DFT results

* PbZnS₂ (P4̄m2, tetragonal): GGA-PBEsol (remark: doubtful: the cell is unstable against strain in DFT) single-crystal elastic constant C11 70.38 GPa, single-crystal elastic constant C12 30.93 GPa, single-crystal elastic constant C13 50.60 GPa, single-crystal elastic constant C33 87.58 GPa, single-crystal elastic constant C44 -35.63 GPa
* TaSiGe₂ (R3̄m, rhombohedral): PET-MAD-S 1.6 (machine-learned potential) (remark: doubtful: it relaxed to a cell whose proportions differ from the given one's by over 8%) single-crystal elastic constant C11 123.3 GPa, single-crystal elastic constant C12 127.2 GPa, single-crystal elastic constant C13 105.7 GPa, single-crystal elastic constant C33 238.3 GPa, single-crystal elastic constant C44 77.32 GPa
* Ti₄V₂CN (P3̄m1, trigonal): GGA-PBEsol (remark: doubtful: the cell is unstable against strain in DFT) single-crystal elastic constant C11 142.1 GPa, single-crystal elastic constant C12 309.7 GPa, single-crystal elastic constant C13 83.13 GPa, single-crystal elastic constant C33 300.1 GPa, single-crystal elastic constant C44 -6.23 GPa
* TiRhIrAl (P4mm, tetragonal): GGA-PBEsol (remark: doubtful: the cell is unstable against strain in DFT) single-crystal elastic constant C11 152.8 GPa, single-crystal elastic constant C12 310.5 GPa, single-crystal elastic constant C13 177.1 GPa, single-crystal elastic constant C33 363.9 GPa, single-crystal elastic constant C44 96.02 GPa
* VTaSi₂ (P6̄m2, hexagonal): GGA-PBEsol (remark: doubtful: the cell is unstable against strain in DFT) single-crystal elastic constant C11 141.1 GPa, single-crystal elastic constant C12 161.6 GPa, single-crystal elastic constant C13 6.29 GPa, single-crystal elastic constant C33 397.9 GPa, single-crystal elastic constant C44 15.25 GPa
* Mo3ZrN4 (P-6m2): GGA-PBEsol (remark: doubtful) single-crystal elastic constant C11 549.7 GPa
* ZrSiC₂ (R3m, rhombohedral): GGA-PBEsol (remark: doubtful: the cell is unstable against strain in DFT) single-crystal elastic constant C11 283.6 GPa, single-crystal elastic constant C12 93.87 GPa, single-crystal elastic constant C13 96.83 GPa, single-crystal elastic constant C33 362.8 GPa, single-crystal elastic constant C44 -18.64 GPa
* Zn₂AuGe (F4̄3m, cubic): PET-OMat-S (machine-learned potential) (remark: doubtful: the cell is unstable against strain in DFT) single-crystal elastic constant C11 60.29 GPa, single-crystal elastic constant C12 87.63 GPa, single-crystal elastic constant C44 -12.77 GPa
* CuRhO₂ (R3̄m, rhombohedral), lattice fixed to that of CuAlO₂: PET-OMat-S (machine-learned potential) single-crystal elastic constant C11 313.0 GPa, single-crystal elastic constant C12 228.3 GPa, single-crystal elastic constant C13 303.7 GPa, single-crystal elastic constant C33 695.8 GPa, single-crystal elastic constant C44 -3.36 GPa
* ZnCu2Ge (Fm-3m): GGA-PBEsol (remark: doubtful: the cell is unstable against strain in DFT) single-crystal elastic constant C11 98.30 GPa, single-crystal elastic constant C12 126.7 GPa, single-crystal elastic constant C44 19.57 GPa
* SrZn₂Sb₂ (P3̄m1, trigonal): PET-OMAD-S (machine-learned potential) single-crystal elastic constant C11 87.27 GPa, single-crystal elastic constant C12 27.50 GPa, single-crystal elastic constant C13 30.33 GPa, single-crystal elastic constant C33 70.16 GPa, single-crystal elastic constant C44 -0.70 GPa
* AlZrCN (R3m, rhombohedral): MACE-MPA-0 (machine-learned potential) single-crystal elastic constant C11 379.3 GPa, single-crystal elastic constant C12 193.1 GPa, single-crystal elastic constant C13 85.08 GPa, single-crystal elastic constant C33 421.3 GPa, single-crystal elastic constant C44 8.37 GPa
* ZnSiN₂ (R3̄m, rhombohedral): SevenNet-l3i5 (machine-learned potential) single-crystal elastic constant C11 533.1 GPa, single-crystal elastic constant C12 212.6 GPa, single-crystal elastic constant C13 122.2 GPa, single-crystal elastic constant C33 428.3 GPa, single-crystal elastic constant C44 -2.05 GPa
* BN (P6̄m2, hexagonal), -3% isotropic strain within the (0001) plane: rev-vdW-DF2 single-crystal elastic constant C11 1069 GPa, single-crystal elastic constant C12 329.9 GPa, single-crystal elastic constant C13 17.38 GPa, single-crystal elastic constant C33 37.22 GPa, single-crystal elastic constant C44 -13.12 GPa
* Ti2CuAl (P3m1): PET-MAD-S 1.6 (machine-learned potential) single-crystal elastic constant C11 99.92 GPa, single-crystal elastic constant C12 108.5 GPa, single-crystal elastic constant C13 73.07 GPa, single-crystal elastic constant C33 206.5 GPa, single-crystal elastic constant C44 43.49 GPa
* RhPtCuAl₃ (P4mm, tetragonal): GGA-PBEsol (remark: doubtful: the cell is unstable against strain in DFT) single-crystal elastic constant C11 178.4 GPa, single-crystal elastic constant C12 193.9 GPa, single-crystal elastic constant C13 152.2 GPa, single-crystal elastic constant C33 236.3 GPa, single-crystal elastic constant C44 100.2 GPa
* GaCu2 (I4/mmm): PET-MAD-S 1.6 (machine-learned potential) single-crystal elastic constant C11 120.5 GPa, single-crystal elastic constant C12 123.0 GPa, single-crystal elastic constant C13 108.3 GPa, single-crystal elastic constant C33 164.1 GPa, single-crystal elastic constant C44 84.08 GPa
* TaWAl₄ (P4/mmm, tetragonal): PET-MAD-S 1.6 (machine-learned potential) (remark: doubtful: the cell is unstable against strain in DFT) single-crystal elastic constant C11 141.8 GPa, single-crystal elastic constant C12 217.3 GPa, single-crystal elastic constant C13 79.52 GPa, single-crystal elastic constant C33 253.4 GPa, single-crystal elastic constant C44 154.1 GPa
* AgCuPt (F4̄3m, cubic): EAM (force field) single-crystal elastic constant C11 154.2 GPa, single-crystal elastic constant C12 103.1 GPa, single-crystal elastic constant C44 -8.73 GPa
* Ta₂MoN₃ (P6̄2m, hexagonal): MACE-MPA-0 (machine-learned potential) single-crystal elastic constant C11 267.5 GPa, single-crystal elastic constant C12 391.8 GPa, single-crystal elastic constant C13 220.1 GPa, single-crystal elastic constant C33 410.4 GPa, single-crystal elastic constant C44 76.02 GPa
* W₃Nb (Pm3̄m, cubic): DFT-LDA (remark: doubtful: the cell is unstable against strain in DFT) single-crystal elastic constant C11 -17.22 GPa, single-crystal elastic constant C12 419.1 GPa, single-crystal elastic constant C44 -176.8 GPa
* HfSiC2 (R3m), -1% uniaxial strain along [0001]: GGA-PBEsol single-crystal elastic constant C11 289.5 GPa, single-crystal elastic constant C12 100.5 GPa, single-crystal elastic constant C13 107.3 GPa, single-crystal elastic constant C33 377.8 GPa, single-crystal elastic constant C44 -11.77 GPa
* TiRuCN (P3m1, trigonal): r²SCAN (remark: doubtful: the cell is unstable against strain in DFT) single-crystal elastic constant C11 401.9 GPa, single-crystal elastic constant C12 221.6 GPa, single-crystal elastic constant C13 4.56 GPa, single-crystal elastic constant C33 64.07 GPa, single-crystal elastic constant C44 -79.67 GPa
* NaCaAs (P4/nmm, tetragonal): PET-OMAD-S+D3(BJ) (machine-learned potential) (remark: doubtful: the cell is unstable against strain in DFT) single-crystal elastic constant C11 41.49 GPa, single-crystal elastic constant C12 5.84 GPa, single-crystal elastic constant C13 23.15 GPa, single-crystal elastic constant C33 49.06 GPa, single-crystal elastic constant C44 -1.17 GPa